First-principles data

Task: estimate the r²SCAN result for an O atom (bonded to 2 In, 1 Ga and 1 Zn; 3.47 Å from the defect) at interstitial H (charge +1; as a hydroxyl; nearest metals Zn at 2.5 Å, Zn at 2.6 Å, In at 2.7 Å, Zn at 2.9 Å and Zn at 3.0 Å) in amorphous InGaZnO<sub>4</sub> quenched at 3 K/ps (remark: not checked against measurements; a learned potential made the glass; without the cell's charged background, about 0.2 eV higher per unit of positive charge; with the core hole its sign may differ).
Answer: initial-state oxygen 1s core-electron binding energy minus its mean value in the film without defects 0.15 eV and change in the atom's initial-state O 1s binding energy on introducing the defect -0.04 eV